Simulation summary

## cation-ordered orthorhombic zinc titanium nitride
B3PW91 results
calculated energy gap: 3.85 eV

## HfSc2SrO6 (R-3, No. 148)
HSE06 results
calculated energy gap: 6.09 eV

## Co2EuSb2 (I4/mmm, No. 139)
SevenNet-l3i5 (machine-learned potential) results
lowest zone-center optical phonon frequency (negative if imaginary): -52.72 1/cm

## HgCdSeTe (Pmm2, No. 25), +3% biaxial strain in (010), no Poisson relaxation
r2SCAN results
energy relative to the unstrained structure: 15.90 meV per atom
mean in-plane stress (negative in compression): 2.580 GPa